Simulation summary

compound; space group; functional; result
La2Ir2Si; C2/c; DFT-r2SCAN; "average Bader charge of La 1.41 e; average Bader charge of Ir -1.52 e; average Bader charge of Si 0.21 e"
cubic Li2AuBi; F-43m; DFT-r2SCAN; "CIELAB lightness 69; a* 2; b* coordinate in CIELAB colour space -5; chroma in the CIE L*a*b* colour space 5"